[optB88-vdW] Y3Sc2AlIn2N8 in P2/m (remark: doubtful: it includes the strain energy of another functional's geometry): ΔH_mix relative to Y3Sc3In2N8 (P2/m) and Y3Al3In2N8 (P2/m) = 9.881 meV per atom